Simulation summary

PBEsol ΔSCF on r2SCAN+rVV10 geometries gives an O atom (in C3H6O; bonded to C, and to Ti of the surface; accepting an H bond from O) of reacted acetone (turned into C3H7O2 (with OH from the slab, on Ti)) on hydroxylated (001) face of anatase-phase TiO2 bearing 4.7 terminal OH groups per square nanometer (adsorbed at a surface density of 0.78 × 10¹⁴ per cm²) (remark: not checked against measurements; the real surface's full reconstruction is left out; other products may be lower) a core-level O 1s binding-energy shift (relative to O bonded to C in gaseous acetone) of -1.03 eV.